Within r2SCAN, TiLi2S3 (space group C2/c) is found to have a cell volume per atom of 16 A^3/atom.
Cu2LiBr3 (space group Imm2) was studied in r2SCAN, where its cell volume per atom equals 23 A^3/atom.